DFT results

r2SCAN on r2SCAN+rVV10 geometries gives a surface Cl atom (bonded to Al of the adsorbate; 0.9 Å above the adsorbate-free surface's top heavy atom) beside reacted Al(NMe2)3 (turned into C6H18AlClN3 (with Cl from the slab, on Si)) on chlorine-passivated Si(100)-2×1 surface with a single Cl on every dimer atom (0.85 nm⁻² coverage) (remark: other products may be lower) a Bader charge of Cl (ground state) of -0.81 e and a Bader charge of Cl (with the core hole, counting its charge) of -0.03 e.